Crystal & Space group & System & Method & Remark & Result \\
\hline
Ag2Cr2O7 & P-1 & - & r²SCAN & - & shear modulus 14 GPa; Young modulus 39 GPa \\
Al2WCN2 & P3m1, no. 156 & - & r²SCAN, from the optical spectrum & - & free-carrier plasma frequency ω$_p$ 2.74 eV \\
AlZr$_6$N$_8$ & P3m1, trigonal & - & r²SCAN & - & bulk elastic modulus 195 GPa \\
KLi2Ba4Fe2H15 & P-3m1 & - & r²SCAN & - & net magnetic moment μ 0.00 μB/atom \\
FeCo$_2$ & I4/mmm, tetragonal & - & r²SCAN & - & ΔH$_f$ -0.14 eV atom⁻¹ \\
half-Heusler ScPdBi & F$\bar{4}$3m, cubic & (210) facet & r²SCAN & - & E$_{surf}$ 1.19 J/m^2 \\
Mg4MnO5 & I4/m & temperature: 300 & Boltzmann equation in r²SCAN+U & without scattering by spins & average lattice thermal conductivity at 300 K from the Boltzmann transport equation with r2SCAN+U 19.21 W/(m K); r2SCAN+U phonon thermal conductivity at 300 K in the direction of poorest heat conduction 18.7 W/(m K); κ$_{lat}$ anisotropy ratio (max/min) at 300 K from BTE calculations using r2SCAN with a Hubbard U correction 1.04 \\
Ba$_3$Bi$_4$O$_{12}$ & Im$\bar{3}$m, cubic & - & r²SCAN, from the optical spectrum & - & free-carrier plasma frequency ω$_p$ 3.12 eV \\